DFT results

formula, method, remark, n (λ = 633 nm)
melt-quenched amorphous Sn-Zn-Ga-O (cation ratio Sn:Zn:Ga = 43:34:23), r²SCAN with HSE06's shift, a learned potential made the glass, 2.025